Simulation summary

Crystal; System; Theory; Remark; Typical distance from Rh to the nearest Rh [Å]; Typical distance from Rh to the nearest Ti [Å]; Typical distance from Ti to the nearest Ti [Å]
amorphous solid Rh50Ti50; amorphized by a melt-quench cycle; PBEsol; a learned potential made the glass; 2.70; 2.46; 2.85